Task: estimate the r2SCAN result for Mg2MnGa3 (R-3m).
Answer: volume 16.9 Å³/atom

Q: What does PBEsol give for D022 niobium trialuminide (shear strain of +1.5% between the [100] and [001] directions)?
A: The average DOS within approximately ±0.2 eV of the Fermi level is 0.163 states/eV per atom, the average band velocity magnitude at EF is 2.912 10⁵ m/s, the elastic strain energy is 1.211 meV atom⁻¹ and the shearing stress is 1.651 GPa.

Q: What does PBEsol+DMFT give for FeIr3Ni2 (No. 65) (lattice parameters set to FeCo3Ni2 values)?
A: The maximum dynamically screened moment of a d shell in the paramagnetic state is 1.221 μ_B and the largest instantaneous d-shell magnetic moment is 2.038 μ_B.

Task: estimate the PET-OMAD-S (machine-learned potential) result for La3GeS2 (No. 15).
Answer: arithmetic mean of the Voigt and Reuss shear moduli 20.85 GPa, polycrystalline Young's modulus (Hill) 56.97 GPa, maximum zone-centre vibrational frequency of the computational cell 242.3 1/cm, energy relative to the ordered Immm structure 0.785 meV atom⁻¹, isotropic Poisson ratio (VRH) 0.366 and longitudinal sound speed in the polycrystalline material 4.135 km/s

Task: estimate the r2SCAN+D3(BJ) result for TaW3Se8 (No. 44).
Answer: maximum first-shell W–neighbour separation r_max 2.543 angstrom

Task: estimate the EAM (force field) result for Ti6CoPd (No. 139).
Answer: elastic stiffness constant C44 77.97 GPa, isotropic Poisson ratio (VRH) 0.393, longitudinal sound speed in the polycrystalline material 5.442 km/s, vt (polycrystal) 2.288 km/s and Debye temperature derived from elastic moduli 301.0 K

Task: estimate the PET-MAD-S 1.6 (machine-learned potential) result for Ba2Au2HfS5 (No. 12).
Answer: volume 24.3 Å³/atom

Task: estimate the PBEsol result for HgGeSe (No. 31) ((001) in-plane biaxial strain of +3.6%).
Answer: volume 26.4 Å³/atom